Computed values

- cobalt palladium silicide CoPd5Si3 in No. 38, (131) surface, no spin: DFT (PBEsol) surface energy 1.7 J/m2